Computed values

A C atom (bonded to H and 2 N) of intact adsorbed imidazole on dried amorphous SiO2, with strained, exposed Si and 1.4 free OH per nm² (coverage 0.69 per nm²) was studied in r2SCAN ΔSCF on r2SCAN+rVV10 geometries (remark: its lab check passed, but had no case like this; one small patch, and a learned potential made the glass; the surface is metastable, as it has a lower form), where its core-level C 1s binding energy (from the vacuum level of the adsorbate-free surface, calibrated to one measured line) equals 293.76 eV.